With r2SCAN meta-GGA, we obtain for Pt₆InBi (space group P4/mmm) a plasma frequency of 2.22 eV, a Fermi velocity vF (rms) of 2.96 ×10⁵ m/s, an interconnect figure of merit ρλ of 31.4 ×10⁻¹⁶ Ω m², a plasma frequency along the direction where it is lowest of 2.14 eV, a ħω_p (max) of 2.25 eV and a ρ0λ along the best axis of 30.9 ×10⁻¹⁶ Ω m². With r2SCAN+U, we obtain for Mn5Ti(PO4)6 (space group P1) a C11 of 223 GPa, a C12 of 100 GPa, a C13 of 93.3 GPa, a C22 of 228 GPa, a C23 of 86.0 GPa and a C33 of 183 GPa. With r2SCAN+rVV10, we obtain for C₁₄H₁₄O₃P₂S (space group P1̄) a number of electrons in occupied 2p states per C atom of 3.0, a mean energy of the filled carbon 2p states measured from the valence band edge of -4.63 eV, a number of electrons in occupied 1s states per H atom of 0.7, a mean energy of the filled hydrogen 1s states measured from the valence band edge of -5.69 eV, a number of electrons in occupied 3p states per P atom of 1.6 and a mean energy of the filled phosphorus 3p states measured from the valence band edge of -6.24 eV. Calculations on Ti₄Ru₃Ga (space group P4/mmm) with r2SCAN meta-GGA yield a volume of 14.7 Å³/atom. With r2SCAN meta-GGA, we obtain for Ca2RuSn2 (space group C2/m) an electronic DOS at the Fermi energy of 0.66 per eV per atom. With r2SCAN+U, we obtain for Ca₅VO₆ (space group C2/m) a number of electrons in occupied 3d states per V atom of 3.5, a mean energy of the filled vanadium 3d states measured from the valence band edge of -0.91 eV, a number of electrons in occupied 2p states per O atom of 5.4 and a mean energy of the filled oxygen 2p states measured from the valence band edge of -3.48 eV. Calculations on La3Pt2AgIn3 (space group P-62m) with r2SCAN meta-GGA yield a Bader partial charge averaged over La sites of 1.50 e, a Bader partial charge averaged over Pt sites of -1.62 e, a Bader partial charge averaged over Ag sites of -0.81 e and a Bader partial charge averaged over In sites of -0.14 e. With r2SCAN meta-GGA, we obtain for Hg7P6Br4 (space group P21/c) a Bader partial charge averaged over Hg sites of 0.39 e, a Bader partial charge averaged over P sites of -0.06 e and a Bader partial charge averaged over Br sites of -0.60 e. With r2SCAN meta-GGA, we obtain for Ni₄Al (space group Imma) a shortest Ni–Ni distance of 2.27 Å and a shortest Ni–Al bond length of 2.44 Å. With r2SCAN meta-GGA, we obtain for Ti₆MoBi₂ (space group P6̄2m) a Ti 3d partial density of states at the Fermi level per eV per Ti atom of 0.94, a Mo 4d partial density of states at the Fermi level per eV per Mo atom of 0.37, a Bi 6s partial density of states at the Fermi level per eV per Bi atom of 0.004 and a Bi 6p partial density of states at the Fermi level per eV per Bi atom of 0.086. With r2SCAN meta-GGA, we obtain for HfAg (space group P4/nmm) an interband contribution to ε2 at 0.5 eV of 5.2, an interband contribution to ε2 at 0.75 eV of 5.7, an interband contribution to ε2 at 1 eV of 13, an interband contribution to ε2 at 1.25 eV of 17, an interband contribution to ε2 at 1.5 eV of 22 and an interband contribution to ε2 at 2 eV of 27. Calculations on V₃O₄F₂ (space group Pc) with r2SCAN+U shifted to the HSE06 gap yield a long-wavelength index of refraction of 2.48, an ε∞ of 6.17, a n at 589 nm of 3.32, an optical birefringence (λ → ∞) of 0.277, a Δn at 589 nm of 1.481 and a direct optical absorption onset E_onset at 1 μm⁻¹ of 1.86 eV.